Q: What does DD-PBE0 on HSE06 geometries give for Al at the Hf position next to La at the Hf position in monoclinic hafnium(IV) oxide (charge -1, spin 1/2, about C1 symmetry, nucleus: O with 1 Al at 1.87 Å, 1 O at 2.11 Å, 1 Hf at 2.13 Å and 1 La at 2.47 Å, with the most spin) (remark: this charge is never the stable one)?
A: The isotropic part of the ¹⁷O hyperfine tensor is -66.2 MHz, the electron–nuclear dipolar coupling constant T for ¹⁷O (A∥ = A_iso + 2T) is -77.8 MHz, the ¹⁷O quadrupolar coupling constant CQ is -7.34 MHz and the atomic spin population (Voronoi partitioning) is 0.479 electrons.

Task: estimate the HSE06 result for Al at the Hf position next to Sc at the Hf position in hafnium zirconate (HfZrO4) (#7) (polar orthorhombic phase, Hf and Zr in alternate (001) planes, charge -1, spin 1/2, about C1 symmetry, nucleus: O with 1 Al at 1.91 Å, 1 Zr at 2.33 Å and 1 Sc at 2.58 Å, with the most spin) (remark: this charge is never the stable one).
Answer: isotropic part of the ¹⁷O hyperfine tensor -48.1 MHz, electron–nuclear dipolar coupling constant T for ¹⁷O (A∥ = A_iso + 2T) -118 MHz, ¹⁷O quadrupolar coupling constant CQ -12.7 MHz, quadrupole asymmetry parameter 0.40, atomic spin population (Voronoi partitioning) 0.773 electrons and Ns↑ − Ns↓ in the atom's PAW sphere 0.012 electrons

Q: What does DD-PBE0 on HSE06 geometries give for Ir on Ga's site in beta-Ga2O3 (C2/m) (charge +1, spin 1/2, on the Ga site with 6 O at a mean 2.00 Å, about Cs symmetry, nucleus: O with 3 Ga at 1.91 to 2.14 Å and 1 Ir at 1.99 Å, 1.99 Å from the atom with the most spin)?
A: The isotropic part of the ¹⁷O hyperfine tensor is -1.03 MHz, the electron–nuclear dipolar coupling constant T for ¹⁷O (A∥ = A_iso + 2T) is -5.84 MHz, the ¹⁷O quadrupolar coupling constant CQ is 3.54 MHz and the atomic spin population (Voronoi partitioning) is 0.032 electrons.

Q: What does HSE06 give for Ni at the Ti position in anatase titanium(IV) oxide (charge -1, spin 1/2, about D2d symmetry, nucleus: O with 1 Ni at 1.85 Å and 2 Ti at 1.95 Å, 1.85 Å from the atom with the most spin, mean of 2 alike)?
A: The isotropic part of the ¹⁷O hyperfine tensor is -4.01 MHz, the electron–nuclear dipolar coupling constant T for ¹⁷O (A∥ = A_iso + 2T) is 6.47 MHz, the ¹⁷O quadrupolar coupling constant CQ is -5.03 MHz, the quadrupole asymmetry parameter is 0.85, the atomic spin population (Voronoi partitioning) is -0.052 electrons and the PAW-sphere p spin population of the atom is -0.044 electrons.

Q: What does PBEsol on HSE06 geometries give for C at the Si position next to a Li interstitial defect in α-quartz silicon(IV) oxide (charge 0, spin 1/2, about C1 symmetry, nucleus: O with 1 C at 1.40 Å, 1 Si at 1.66 Å and 1 Li at 1.98 Å, 1.4 Å from the atom with the most spin)?
A: The isotropic part of the ¹⁷O hyperfine tensor is -19.7 MHz, the electron–nuclear dipolar coupling constant T for ¹⁷O (A∥ = A_iso + 2T) is -13.2 MHz, the ¹⁷O quadrupolar coupling constant CQ is -8.65 MHz and the atomic spin population (Voronoi partitioning) is 0.072 electrons.

Q: What does PBEsol on HSE06 geometries give for Rh at the Al position in α-aluminum(III) oxide (#167) (charge +2, spin 1, about C1 symmetry, nucleus: O with 3 Al at 1.90 to 2.08 Å and 1 Rh at 1.95 Å, 1.95 Å from the atom with the most spin)?
A: The isotropic part of the ¹⁷O hyperfine tensor is -2.21 MHz, the electron–nuclear dipolar coupling constant T for ¹⁷O (A∥ = A_iso + 2T) is -5.84 MHz, the ¹⁷O quadrupolar coupling constant CQ is -4.33 MHz and the atomic spin population (Voronoi partitioning) is 0.064 electrons.

Q: What does PBEsol on HSE06 geometries give for Sc at the Zr position in monoclinic zirconium(IV) oxide (charge +1, spin 1, about C1 symmetry, nucleus: O with 3 Zr at 2.05 to 2.22 Å, 4.08 Å from the atom with the most spin) (remark: a lower, rearranged state exists)?
A: The isotropic part of the ¹⁷O hyperfine tensor is -5.27 MHz, the electron–nuclear dipolar coupling constant T for ¹⁷O (A∥ = A_iso + 2T) is -9.45 MHz, the ¹⁷O quadrupolar coupling constant CQ is -2.13 MHz and the atomic spin population (Voronoi partitioning) is 0.128 electrons.

Q: What does r2SCAN on HSE06 geometries give for Ga at the In position next to N at the O position in c-diindium trioxide (charge 0, spin 1/2, on the In site with 6 O at a mean 2.19 Å, about C1 symmetry, nucleus: O with 3 In at 2.10 to 2.20 Å and 1 Ga at 2.25 Å, 2.69 Å from the atom with the most spin) (remark: in a test radical the isotropic part was over 25% off the all-electron value)?
A: The isotropic part of the ¹⁷O hyperfine tensor is -25.9 MHz and the electron–nuclear dipolar coupling constant T for ¹⁷O (A∥ = A_iso + 2T) is -13.5 MHz.

Q: What does DD-PBE0 on HSE06 geometries give for Sn at the Hf position in hafnium(IV) silicate (HfSiO4) (#141) (charge -1, spin 1/2, about D2d symmetry, nucleus: O with 1 Si at 1.61 Å, 1 Hf at 2.17 Å and 1 Sn at 2.20 Å, 2.2 Å from the atom with the most spin, mean of 4 alike) (remark: this charge is never the stable one)?
A: The isotropic part of the ¹⁷O hyperfine tensor is -106 MHz, the electron–nuclear dipolar coupling constant T for ¹⁷O (A∥ = A_iso + 2T) is -9.94 MHz, the ¹⁷O quadrupolar coupling constant CQ is 3.22 MHz and the atomic spin population (Voronoi partitioning) is 0.071 electrons.

Task: estimate the r2SCAN on HSE06 geometries result for Li on Zn's site next to Mg on Zn's site in InGaZnO4 (P2/m) (Ga and Zn ordered in rows, charge +1, spin 1, about Cs symmetry, nucleus: O with 1 Li at 1.92 Å and 3 In at 2.14 to 2.15 Å, 2.84 Å from the atom with the most spin) (remark: in a test radical the isotropic part was over 25% off the all-electron value).
Answer: isotropic part of the ¹⁷O hyperfine tensor -8.22 MHz and electron–nuclear dipolar coupling constant T for ¹⁷O (A∥ = A_iso + 2T) 4.54 MHz

Task: estimate the PBEsol on HSE06 geometries result for Al at the Ge position next to Hf at the Ge position in alpha-quartz germanium(IV) oxide (charge 0, spin 1/2, about C1 symmetry, nucleus: O with 1 Al at 1.81 Å and 1 Hf at 2.03 Å, with the most spin) (remark: HSE06, which gave the structure, may spread the hole too far).
Answer: isotropic part of the ¹⁷O hyperfine tensor -20.2 MHz, electron–nuclear dipolar coupling constant T for ¹⁷O (A∥ = A_iso + 2T) -76.7 MHz, ¹⁷O quadrupolar coupling constant CQ -8.58 MHz and atomic spin population (Voronoi partitioning) 0.526 electrons

Task: estimate the DD-PBE0 on HSE06 geometries result for Cd on Sn's site in rutile SnO2 (P42/mnm) (charge +1, spin 3/2, about C1 symmetry, nucleus: O with 2 Sn at 2.02 to 2.06 Å and 1 Cd at 2.14 Å, 2.76 Å from the atom with the most spin).
Answer: isotropic part of the ¹⁷O hyperfine tensor -11.8 MHz, electron–nuclear dipolar coupling constant T for ¹⁷O (A∥ = A_iso + 2T) -11.2 MHz, ¹⁷O quadrupolar coupling constant CQ 8.26 MHz and atomic spin population (Voronoi partitioning) 0.205 electrons

Q: What does r2SCAN on HSE06 geometries give for Al on La's site next to F on O's site in hexagonal La2O3 (P-3m1) (charge 0, spin 1/2, on the O site with 6 La at a mean 2.73 Å, about C1 symmetry, nucleus: O with 4 La at 2.33 to 2.39 Å, 2.39 Å from the atom with the most spin) (remark: the cell is far too small for this state; in a test radical the isotropic part was over 25% off the all-electron value)?
A: The isotropic part of the ¹⁷O hyperfine tensor is -4.00 MHz and the electron–nuclear dipolar coupling constant T for ¹⁷O (A∥ = A_iso + 2T) is -3.93 MHz.